Calculated properties

GeN (C2/m) by r2SCAN meta-GGA => mean atomic volume 14 Å^3/atom
(1 0 0)-oriented Cr8InCd3AsSe3S12 surface (Pm) by r2SCAN meta-GGA (remark: may be polar) => surface energy γ 0.9 J m⁻²
SrNbWTe5 (strontium niobium tungsten telluride) (P4/nbm) by r2SCAN meta-GGA => mean atomic volume 30 Å^3/atom
MnFeRuO6 (manganese iron ruthenium oxide) (P312) by r2SCAN+U => shear modulus 105 GPa, elastic modulus (E) 269 GPa
Ba3Mn2O8 (R-3m) by r2SCAN+U => bulk modulus B 79 GPa
PdHf2O5 (P21/c) by r2SCAN meta-GGA => mass per unit volume 9.62 g cm⁻³, energy above the lowest-energy combination of other phases 85 meV per atom, cohesive energy Ec 6.79 eV per atom
BaMg2In2N4 (barium magnesium indium nitride) (P42/m) by r2SCAN meta-GGA => calculated E_gap 1.2 eV
Fe4GeSi3 (R3) by r2SCAN meta-GGA => shear modulus 120 GPa, elastic modulus (E) 294 GPa